Within r²SCAN on HSE06 geometries, Ba on Hf's site next to W on Hf's site in monoclinic HfO2 (P21/c) (charge +1, spin 1/2, about C1 symmetry, nucleus: Ba with 8 O at 2.41 to 3.27 Å, part of the defect, 4.43 Å from the atom with the most spin) (remark: a lower, rearranged state exists) is found to have a ¹³⁷Ba nuclear quadrupole coupling constant of -117 MHz and a local spin population from Voronoi analysis of 0.023 electrons.